r2SCAN run on ordered AgGa2.5Al2.5 (space group C2/m) finished: spectral width of the hyperbolic regime = 0.00 eV, absorptive part ε2 of the interband dielectric function averaged from 800 to 2500 nm = 115
r2SCAN run on Sr4Zn3In (space group Pmm2) finished: Zn–Zn nearest-neighbor distance = 2.67 Å, closest Zn–In contact distance = 2.80 Å, closest Sr–Zn contact distance = 3.23 Å, closest Sr–In contact distance = 3.41 Å
HSE06 run on RbSrNpBr6 (space group P-31c) finished: computed band-gap energy = 3.8 eV
r2SCAN+U run on CsKMnF4 (space group I4mm) finished: computed minimum direct band gap = 4.03 eV
r2SCAN+rVV10 run on Rb3Y3TiSe8 (space group R-3m) finished: Ti-site Vzz = -0.09 ×10²¹ V/m², EFG asymmetry (Ti) = 0.00, Ti quadrupolar coupling magnitude = 0.540 MHz, highest-frequency Ti NQR line = 0.116 MHz
r2SCAN run on Zn2Ag4Sr3 (space group C2/m) finished: Zn-site Vzz = 6.22 ×10²¹ V/m², EFG asymmetry (Zn) = 0.01, Zn quadrupolar coupling magnitude = 18.4 MHz, highest-frequency Zn NQR line = 5.51 MHz
r2SCAN+rVV10 run on MnY3K4Te8 (space group R-3m) finished: closest Mn–Te contact distance = 2.94 Å, closest Y–Te contact distance = 3.08 Å, closest K–Te contact distance = 3.44 Å
r2SCAN+rVV10 run on C8H13I2NO (space group P21) finished: B/G = 2.40, longitudinal speed of sound = 2.74 km/s, S-wave velocity VS = 1.42 km/s, vm = 1.59 km/s, Debye temperature θD = 209 K, κL,min = 0.60 W m-1 K-1
r2SCAN run on ScPtZn (space group Cmcm) finished: reflectance (λ = 450 nm) = 36 %, reflectance (λ = 550 nm) = 47 %, reflectance (λ = 633 nm) = 54 %, reflectance (λ = 650 nm) = 55 %
r2SCAN run on NbCu3TeSe3 (space group R3m) finished: electron DOS effective mass = 2.4 m_e, NC (300 K) = 9.6e+19 cm^-3, energy separation to the next conduction band = 0.46 eV, mh* = 0.70 m_e, hole DOS effective mass = 1.1 m_e, hole effective density of states (Nv) at 300 K = 2.7e+19 cm^-3
r2SCAN run on HfZnGa6 (space group P4/mmm) finished: computed band gap with SOC = 0.00 eV
r2SCAN run on ScPtSn (space group P-62m) finished: Sc-site Vzz = -1.62 ×10²¹ V/m², EFG asymmetry (Sc) = 0.38, Sc quadrupolar coupling magnitude = 8.59 MHz, highest-frequency Sc NQR line = 1.81 MHz, Sn-site Vzz = -8.12 ×10²¹ V/m², EFG asymmetry (Sn) = 0.54